Computed values

[r2SCAN+rVV10] α-cristobalite SiO2(101) with 4.9 single silanols per nm², reaction O-InMe2* + glycol → O-InMe(OCH2CH2OH)* + CH4 (co-reactant's ligand exchange; following O-H* + InMe3 → O-InMe2* + CH4; the grafted In is bonded to one O and one OH of the surface), 1.63 nm² cell: TS bond length of the new In-O bond = 2.35 Å, TS bond length of the new H-O bond = 1.53 Å, TS bond length of the new H-C bond = 1.37 Å, transition-state O-H bond length, shorter of the two bonds broken = 1.00 Å, transition-state O-H bond length, longer of the two bonds broken = 1.28 Å, TS bond length of the scissile In-C bond = 2.37 Å
[LAK on r2SCAN geometries] amorphous phase of In-Ga-Zn-O with 10:1:1 cation stoichiometry, O atom (neighbours Zn at 1.95 Å (which has 4 O), In at 2.18 Å (5 O), In at 2.20 Å (4 O), In at 2.20 Å (5 O); 2.47 Å from the defect) at interstitial H (charge -1; as H on metal; nearest metals In at 1.9 Å, In at 2.0 Å, Zn at 2.5 Å, In at 3.0 Å and In at 3.6 Å) (remark: such values missed their lab check; a learned potential made the glass; usually not the lowest form at this charge): ¹⁷O quadrupole coupling C_Q (eQV_zz/h) = -0.89 MHz, η_Q = 0.89
[PBEsol ΔSCF on r2SCAN+rVV10 geometries] bare cubic TaN(100), distorted, surface Ta atom (bonded to 5 N, and to Cl of the adsorbate; 0.5 Å below the adsorbate-free surface's top heavy atom) beside reacted SiH3Cl (split into SiH2 (on N and Ta), H (on Ta) and Cl (on Ta)), coverage 0.65 per nm² (remark: its lab check passed, but had no case like this; the thin slab distorts; the surface is metastable, as it has a lower form; the slab is probably too thin, so it may be 0.4 eV off; its calibration, in a metal, may not carry over; other products may be lower): Ta 4f7/2 binding energy (referenced to the Fermi level, calibrated to one measured line) = 23.81 eV
[DFT-PBEsol] aluminum-doped tetragonal Hf0.5Zr0.5O2 (space group P42/nmc) with Al on 12.5% of its cation sites and compensating vacancies on 3.12% of its O sites, lattice-matched to the polar phase's (111) plane under +2% biaxial strain, own minimum-energy orientation, cation disorder from a single Hf14Zr14Al4O62 SQS (remark: the same calculation in r2SCAN+rVV10 missed its lab check; the tetragonal cell is distorted, and is tetragonal only on average): E − E(monoclinic film) = -22.4 meV per formula unit